When In on Be's site in wurtzite BeO [P63mc] is calculated with r²SCAN with HSE06 band edges (remark: a further charge may be stable; this method missed its lab check), the maximum stable charge state, q_max is 1 e and the lowest value of q among the stable charge states is -3 e.

We ran r²SCAN with HSE06 band edges on interstitial H in Ta3N5 [Cmcm] (remark: a lower state may be missing) and found that its maximum stable charge state, q_max is 1 e and its lowest value of q among the stable charge states is 0.00 e.